{"formula": "MgPbS2 (11-20) surface", "sg": "R-3m", "case": "9.7-Å-thick slab", "xc": "DFT-LDA", "conduction band minimum below the vacuum level [eV]": 4.01}
{"formula": "NiCuIn4 (101) surface", "sg": "P4/mmm", "case": "14.3-Å-thick slab", "xc": "OFR2", "remark": "doubtful", "density of states N(E) averaged over approximately E_F ± 0.2 eV [states/eV per atom]": 0.478}
{"formula": "YZnSn2 (100) surface", "sg": "P4/nmm", "case": "4.3-Å-thick slab", "xc": "r2SCAN meta-GGA", "γ_surf [J m⁻²]": 0.88}
{"formula": "Cs2PbZn2S4", "sg": "C2/m", "xc": "MACE-MPA-0 (machine-learned potential)", "VRH shear modulus G [GPa]": 14.10, "Young's modulus (Voigt–Reuss–Hill average) [GPa]": 35.72, "polycrystalline Poisson's ratio ν (Hill average)": 0.267, "v_L (polycrystal) [km/s]": 3.091, "polycrystalline shear wave velocity [km/s]": 1.742, "Debye temperature from elastic constants [K]": 187.6}